r²SCAN+rVV10 gives As(NMe2)3 adsorbed on α-cristobalite SiO2(101) with 4.9 single silanols per nm² (coverage 0.61 per nm², intact) a net Bader charge on the adsorbate of 0.12 e and a vacuum level shift on adsorption of -0.49 eV.